Calculated properties

Sr₂Ir₄InGe₃ (P4̄m2); r²SCAN; a-axis lattice constant 4.297 angstrom; lattice parameter c 10.56 angstrom
IrBiTe(001) surface (P2₁3), 9.8 Å film; HSE12 (remark: doubtful: it includes the strain energy of another functional's geometry); E_surf 1.0 J/m²
RbScTl₂Cl₆ (R3); r²SCAN (remark: doubtful: it includes the strain energy of another functional's geometry); enthalpy of formation -1.9 eV per atom
Cu3SbS4 (Pmn21), Cr substituting for Sb, 1 in 4; PBEsol+DMFT; highest long-lived on-site d-electron moment in the paramagnetic (PM) phase 2.237 Bohr magnetons; largest instantaneous d-shell magnetic moment 2.830 Bohr magnetons
Ga3Al3Sb2PAs3 (Cm), (010) surface, 18.4 Å film; r²SCAN; E_surf 0.7 J/m²
YPdNiIn (F4̄3m); PBEsol; lowest optical phonon frequency at Γ (imaginary shown as negative) 86.05 cm-1
rock-salt hafnium carbide, Pt atom occupying a Hf lattice site, 1 in 16; optB88-vdW (remark: doubtful: it includes the strain energy of another functional's geometry); energy of substitution 5.1 eV
YAlSi₂ (P3̄m1), neutral Y vacancy, 32-atom cell; PBEsol (remark: doubtful); electronic density of states near the Fermi level (within about 0.4 eV) 0.264 states/eV per atom